First-principles data

With PBE, we obtain for Ba2ZrTiO6 (Pmm2, No. 25) ((010)-plane biaxial strain: +0.5%) an effective mass of electrons of 0.76 m0.

Calculations on Hf3ZrO8 (P-4m2, No. 115) with PBEsol yield an effective mass of electrons of 0.92 m0.

Calculations on AuCu5Br6 (P3m1, No. 156) with GFN1-xTB (tight binding) yield an effective mass of electrons of 0.69 m0.

With PBE, we obtain for InGaO3 (R32, No. 155) ((11-20)-plane biaxial strain: -0.5%) an effective mass of electrons of 0.17 m0.

Calculations on BaSrHfSnO6 (Pmmm, No. 47) with PBEsol yield an effective mass of electrons of 0.35 m0.

With PBEsol, we obtain for titanium orthosilicate (Cmmm, No. 65) an effective mass of electrons of 0.82 m0.

Calculations on Pb4Sb2S5Te2 (R-3m) (-2.4% uniaxial strain along [1-100], other dimensions held) with vdW-DF-cx (remark: doubtful: the gap is so narrow that the bands may be inverted) yield an effective mass of electrons of 0.09 m0.

With PBEsol+D3, we obtain for Li6MgF8 (Fm-3m, No. 225) ((110)-plane biaxial strain: -2%) an effective mass of electrons of 0.73 m0.

With r2SCAN, we obtain for Ge8SSe4Te3 (Pm, No. 6) an effective mass of electrons of 0.27 m0.

With PBEsol, we obtain for SiO2 (Fd-3m) (+3.6% uniaxial strain along [001]) an effective mass of electrons of 0.58 m0. Experiment gives SiO2 (amorphous) an electron mass of 0.5 m_e (film, tunnelling effective mass, thermally grown thin oxide, Fowler-Nordheim tunnelling).

With rev-vdW-DF2, we obtain for YScGa4N6 (Cm, No. 8) ((001)-plane biaxial strain: -1.2%) an effective mass of electrons of 0.42 m0.

With PW91, we obtain for GeSi3 (P3m1, No. 156) an effective mass of electrons of 0.28 m0.

With PBE+D4, we obtain for In2GaAlAs4 (Pmm2) (-0.8% biaxial strain in the (100) plane) an effective mass of electrons of 0.03 m0.

Calculations on Cd3AlGaSnO8 (Cm, No. 8) ((010)-plane biaxial strain: -1%) with SCAN yield an effective mass of electrons of 0.21 m0.

With PBEsol, we obtain for MgZn7S6Se2 (P3m1, No. 156) ((0001)-plane biaxial strain: +3%) an effective mass of electrons of 0.15 m0.

With r2SCAN, we obtain for H4MnO2BrCl (Cm, No. 8) (uniaxially strained by +1.5% along [010], zero transverse strain) (remark: doubtful) an effective mass of electrons of 2.41 m0.

Calculations on a sheet of Mo4Se7S (+1% biaxial strain in its plane) with PBEsol yield an effective mass of electrons of 0.51 m0.

With MS2, we obtain for In2VPO8 (Amm2) (+2.4% biaxial strain in the (001) plane) an effective mass of electrons of 0.54 m0.

With rev-vdW-DF2, we obtain for AlB5N6 (P-62m, No. 189) (+3% uniaxial strain parallel to [1-100]) (remark: doubtful) an effective mass of electrons of 1.02 m0.

Calculations on Mg2GaAl3O8 (Cm, No. 8) with PBEsol+D3 yield an effective mass of electrons of 0.34 m0.

With PBE, we obtain for lithium bismuthate (C2/m, No. 12) an effective mass of electrons of 0.38 m0.

With PBE, we obtain for KNaSb2O6 (R3) an effective mass of electrons of 0.42 m0.

Calculations on Na2SO (P31m, No. 157) with mBJ yield an effective mass of electrons of 0.70 m0.

Calculations on GeSi2O6 (C2, No. 5) (+2.4% uniaxial strain parallel to [001]) with LDA yield an effective mass of electrons of 0.60 m0.

With PBEsol, we obtain for α-silicon nitride (P31c, No. 159) an effective mass of electrons of 0.69 m0. Experiment gives Si3N4 (amorphous) an electron mass of 0.5 m_e (film, approximate value).

Calculations on Sr2ZrPbO6 (Fm-3m, No. 225) (in the Ba2ZrPbO6 lattice) with optB88-vdW yield an effective mass of electrons of 0.37 m0.

With r2SCAN, we obtain for PZO (Amm2, No. 38) ((010)-plane biaxial strain: +0.8%) an effective mass of electrons of 0.36 m0.

Calculations on GeSb2S2Te2 (R3m, No. 160) ((0001) in-plane biaxial strain of +3%, no out-of-plane cell relaxation) with rVV10 yield an effective mass of electrons of 0.33 m0.

Calculations on ZrSnS3Se (P3m1, No. 156) (-0.75% uniaxial strain parallel to [1-100]) with vdW-DF (remark: doubtful) yield an effective mass of electrons of 0.45 m0.

With PBEsol, we obtain for cubic perovskite cesium calcium bromide an effective mass of electrons of 0.33 m0.

With r2SCAN, we obtain for CsKHCl (P4mm, No. 99) (uniaxially strained by +2.4% along [001], zero transverse strain) an effective mass of electrons of 0.94 m0.

With LDA, we obtain for Sn2GeSiO8 (I-4, No. 82) an effective mass of electrons of 0.23 m0.